Crystal; Symmetry; Case; Theory; Remark; Binding energy Eb between the vacancy and the P interstitial (zero-point vibrations omitted, positive if binding is favourable) [eV]; P–vacancy binding energy (relative to interstitial P, positive for attraction, with r2SCAN ZPE correction) [eV]
elemental tantalum; Im-3m, cubic; bound vacancy–phosphorus pair, P adjacent to 14 Ta; r2SCAN+rVV10 on rescaled r2SCAN geometries; not checked against measurements; 3.95; 4.01